Task: estimate the EAM (force field) result for Al9Ta2Ti in Fmmm (+1.5% isotropic strain within the (001) plane).
Answer: energy relative to the unstrained cell 3.453 meV/atom and mean in-plane stress, positive in tension 2.092 GPa

Q: What does rigid-ion Morse (force field) give for m-lithium metazirconate (-3% isotropic strain within the (001) plane)?
A: The energy relative to the unstrained cell is 13.20 meV/atom and the mean in-plane stress, positive in tension is -7.436 GPa.

Q: What does PET-OMat-S+D3(BJ) (machine-learned potential) give for Ca2O6SSe in Pmn21 (+2.4% isotropic strain within the (001) plane)?
A: The energy relative to the unstrained cell is 2.984 meV/atom and the mean in-plane stress, positive in tension is 1.401 GPa.

Task: estimate the MACE-MPA-0 (machine-learned potential) result for Li2NbO6Ta in C2 (under uniaxial strain of +1% in the [010] direction).
Answer: energy relative to the unstrained cell 0.609 meV/atom and uniaxial stress, positive in tension 1.508 GPa

Q: What does PET-OMat-S (machine-learned potential) give for HfO8TiV2 in Cmm2 (-1% isotropic strain within the (010) plane)?
A: The energy relative to the unstrained cell is 3.980 meV/atom and the mean in-plane stress, positive in tension is -5.882 GPa.

Task: estimate the PET-OMAD-S (machine-learned potential) result for a sheet of PbSSeSn (biaxially strained in plane by +1.5%).
Answer: energy relative to the unstrained cell 4.504 meV/atom and mean in-plane stress, positive in tension 1.051 N/m

Q: What does MACE-MPA-0 (machine-learned potential) give for iron in I4/mmm (strained +6.75% in shear between [100] and [001]) (remark: doubtful)?
A: The energy relative to the unstrained cell is 17.82 meV/atom and the shear stress is 8.364 GPa.

Task: estimate the GGA-PBE result for hexagonal perovskite cesium magnesium trichloride (+1% isotropic strain within the (0001) plane).
Answer: energy relative to the unstrained cell 0.309 meV/atom and mean in-plane stress, positive in tension 0.283 GPa

Task: estimate the GGA-PBE result for AlGaInP3 in P3m1 (under uniaxial strain of -2.25% in the [1-100] direction).
Answer: energy relative to the unstrained cell 3.976 meV/atom and uniaxial stress, positive in tension -2.451 GPa

Q: What does PET-OMat-S+D3(BJ) (machine-learned potential) give for Ge5Sn3 in P3m1 (+2% strain along [1-100], no Poisson relaxation)?
A: The energy relative to the unstrained cell is 2.949 meV/atom and the uniaxial stress, positive in tension is 1.716 GPa.

Q: What does PET-MAD-S 1.6 (machine-learned potential) give for Br4F2Mg3 in I4/mmm (+2.4% isotropic strain within the (001) plane)?
A: The energy relative to the unstrained cell is 5.350 meV/atom and the mean in-plane stress, positive in tension is 1.323 GPa.

Q: What does GGA-PBEsol give for Ge3HfO8 in Cmmm ((001) biaxial strain, ε_∥ = -3.6%, ε_⊥ = 0)?
A: The energy relative to the unstrained cell is 45.38 meV/atom and the mean in-plane stress, positive in tension is -21.15 GPa.

Q: What does GFN1-xTB (tight binding) give for CN3Ti4 in Cmmm (+1.6% strain along [001], no Poisson relaxation)?
A: The energy relative to the unstrained cell is 3.131 meV/atom and the uniaxial stress, positive in tension is 6.061 GPa.

Q: What does GGA-PBE give for B2InN3 in Cmc21 (+1.5% isotropic strain within the (100) plane)?
A: The energy relative to the unstrained cell is 7.770 meV/atom and the mean in-plane stress, positive in tension is 9.405 GPa.

Q: What does MACE-MPA-0+D3(BJ) (machine-learned potential) give for Mo4SSeTe6 in Pm (+1% strain along [010], no Poisson relaxation)?
A: The energy relative to the unstrained cell is 0.852 meV/atom and the uniaxial stress, positive in tension is 1.157 GPa.

Task: estimate the GGA-PBEsol result for rock-salt AgCl in Fm-3m (-3% biaxial strain in the (111) plane).
Answer: energy relative to the unstrained cell 3.478 meV/atom and mean in-plane stress, positive in tension -0.735 GPa